## Sb-substituted CdTe (F-43m, 6.25% Sb occupancy on the Te site, 9.0×10²⁰ cm⁻³), neutral dopant in a periodic supercell, lattice parameters fixed at undoped r2SCAN+rVV10 values, -43m site symmetry
r²SCAN results
remark: not checked against measurements
average first-shell distance around antimony: 2.748 Å
Sb off-center displacement: 0.00 Å
mean undoped-host bond length at the substitution site: 2.822 Å